Al3In3Se4Te2, atomically thin sheet
functional: PBEsol
remark: doubtful
electron affinity χ: 3.77 eV

Ti2PBr(11-20) surface (space group #187), film 10.0 angstroms in thickness
functional: PBE
surface energy per unit area: 0.90 J/m2

Si3H, sheet
functional: r²SCAN
electron affinity χ: 3.62 eV

FeCo (space group #65)
functional: PET-OMat-S (machine-learned potential)
formation energy: -0.02 eV atom⁻¹

fluorite-type cobalt disilicide (space group #225), neutral B interstitial defect (B_i), 48-atom host supercell, chemical potentials taken from the elemental phases
functional: RPBE
remark: doubtful: it includes the strain energy of another functional's geometry
formation enthalpy: 1.52 eV

Ni2MnScP2(010) surface (space group #26), film 13.7 angstroms in thickness
functional: PBEsol
avg. NN distance rNN: 2.317 Å
geometric slab thickness excluding atomic radii: 12.62 Å
minimum distance between any two atoms: 2.178 Å

GeSiC (space group #12)
functional: PBEsol
remark: doubtful: it includes the strain energy of another functional's geometry
formation energy: 0.37 eV atom⁻¹

ordered Hg0.5Zn0.5Te(11-20) surface (space group #156), film 6.7 angstroms in thickness
functional: RPBE+D3(BJ)
remark: doubtful: it includes the strain energy of another functional's geometry
surface energy per unit area: 0.49 J/m2

gallium(III) arsenide, Bi atom occupying an As lattice site (BiAs), 1 of 16 replaced
functional: PBEsol
unit cell dimension a: 5.703 Å
average of the 4 shortest interatomic distances from the doping site: 2.650 Å
relative variation of the volume per atom: 2.148 %

PdBaF4 (space group #140), neutral vacancy on the Ba sublattice (VBa), 24 atoms/cell
functional: PBE
mean outward displacement of first-shell atoms from the defect site: 0.213 Å
maximum atomic displacement in the host lattice: 0.367 Å

WMoTa2O11 (space group #160)
functional: r²SCAN
remark: doubtful: it includes the strain energy of another functional's geometry
formation energy referenced to the R-3m phases of Ta2Mo2O11 and Ta2W2O11: 0.226 meV atom⁻¹

B2 NiMn (space group Pm-3m), (110) surface, 8.3 Å film
functional: r²SCAN
calculated band gap: 0.00 eV
measured: bulk NiMn (L1_0, P4/mmm): band gap = 0 eV (a metal, no gap)